DFT results

| Crystal | Space group | Theory | Stiffness matrix element C33 [GPa] | Stiffness matrix element C44 [GPa] | ν_VRH | Longitudinal wave velocity of the polycrystalline aggregate [km/s] | Isotropic aggregate VS [km/s] | Debye temperature (elastic) [K] |
|---|---|---|---|---|---|---|---|---|
| hexagonal Mg₆Y₂Zr | P6/mmm | WC | 78.38 | 19.56 | 0.246 | 5.201 | 3.017 | 344.6 |
| tetragonal RbHI₂ | I4/mcm | r2SCAN | 11.69 | 4.20 | 0.272 | 2.147 | 1.201 | 118.2 |
| tetragonal PdCuSn | I4/mmm | PBEsol | 165.2 | 46.49 | 0.375 | 4.300 | 1.923 | 254.7 |
| hexagonal Sc₆CuTe₂ | P-62m | PBEsol | 119.3 | 59.30 | 0.250 | 5.256 | 3.036 | 362.9 |
| hexagonal Sc₂Co₃Al | P6₃/mmc | PBEsol | 244.0 | 34.61 | 0.329 | 6.177 | 3.118 | 435.4 |
| tetragonal ScZr₅Zn₄ | P4/mmm | PBEsol | 118.0 | 66.27 | 0.336 | 4.773 | 2.372 | 297.8 |
| hexagonal NbCu₂ | P6₃/mmc | PBEsol | 314.3 | 79.77 | 0.314 | 5.655 | 2.942 | 413.7 |
| trigonal BaLaAu₂Sn₂ | P-3m1 | PBEsol | 57.83 | 24.04 | 0.279 | 3.229 | 1.787 | 196.0 |